1. L10 CuNi (space group P4/mmm), 1 + 1 superlattice: LDA mean atomic volume 10 A^3/atom
2. Li2HfTa (space group Pmm2): PBE mean atomic volume 19 A^3/atom
3. MgSn2I3Br3 (space group P31m, No. 157), 1 + 1 superlattice: PET-OMat-S+D3(BJ) (machine-learned potential) mean atomic volume 35 A^3/atom
4. HfMoN2 (space group P-6m2, No. 187): PBEsol mean atomic volume 11 A^3/atom